Computed values

RhClI2 (C2/m), two-dimensional crystal, thickness of 2 layers by r2SCAN+D3(BJ) → CBM effective mass 1.49 m0